| crystal | symmetry | system | method | remark | energy of the overall reaction per atom removed [eV] |
|---|---|---|---|---|---|
| amorphous form of GaF3 | - | reaction Ga* + 3 F* + 2 Zn(C2H5)2(g) → Ga vacancy + GaF(C2H5)2(g) + 2 ZnF(C2H5)(g) at a top Ga atom (originally bonded to 5 F), lateral cell area of 1.39 nm² | RPBE//r2SCAN+rVV10 | r2SCAN+rVV10 missed its lab check on which materials etch; one site of one small amorphous model | 0.82 |
| fluorinated α-Al2O3(0001) with 15.3×10¹⁴ F/cm² | - | reaction Al* + 3 F* + 2 iPrOH(g) → Al vacancy + AlF(OiPr)2(g) + 2 HF(g) at a top Al atom (originally bonded to 3 O and 3 F), lateral cell area of 1.37 nm² | RPBE//r2SCAN+rVV10 | r2SCAN+rVV10 missed its lab check on which materials etch | 3.58 |
| CuCl2(001) surface | - | reaction Cu* + 2 Cl* + 2 CNCH3(g) → Cu vacancy + CuCl2(CNCH3)2(g) at a top Cu atom (originally bonded to 4 Cl), lateral cell area of 1.67 nm² | HSE06-D3(BJ)//r2SCAN+rVV10 | not checked against measurements; a lower magnetic state may exist; its electronic state is in doubt | 1.67 |
| solid CaO | Fm-3m | etch reaction CaO(s) + 2 Hhfac(g) → Ca(hfac)2(g) + H2O(g) | RPBE//r2SCAN+rVV10 | only r2SCAN+rVV10 has a lab check's verdict | -0.91 |
| bulk SnF4 | I4/mmm | etch reaction SnF4(s) + 3 CH3OH(g) → SnF(OCH3)3(g) + 3 HF(g) | ωB97M-V//r2SCAN+rVV10 | only r2SCAN+rVV10 has a lab check's verdict | 2.76 |
| F-covered monoclinic ZrO2(-111), 18.0 F atoms/nm² | - | reaction Zr* + 4 F* + 4 SiBr4(g) → Zr vacancy + ZrBr4(g) + 4 SiFBr3(g) at a top Zr atom (originally bonded to 6 F; already out on the surface, 6.4 Å from its lattice site), on a reconstructed surface, cell area 1.33 nm² | rev-vdW-DF2//r2SCAN+rVV10 | r2SCAN+rVV10 missed its lab check on which materials etch; the surface has many rebuilt forms, and lower ones may exist; the surface is metastable, as it has a lower form | 0.94 |
| Cl-terminated (-111) surface of monoclinic HfO2 with 9.2 Cl atoms per nm² | - | reaction Hf* + 4 Cl* + 2 H2O(g) → Hf vacancy + HfCl2(OH)2(g) + 2 HCl(g) at a top Hf atom (originally bonded to 4 O and 3 Cl), lateral cell area of 1.31 nm² | r2SCAN+rVV10 | this method missed its lab check on which materials etch; includes the strain of a crowded layer; may include a rearrangement of the surface | 2.07 |
| (100)-oriented NiO with a clean surface | - | reaction Ni* + 2 HCl(g) + TMEDA(g) → Ni vacancy holding 2 H + NiCl2(TMEDA)(g) (TMEDA = tetramethylethylenediamine) at a top Ni atom (originally bonded to 5 O), lateral cell area of 1.38 nm² | ωB97M-V//r2SCAN+rVV10 | not checked against measurements | -1.66 |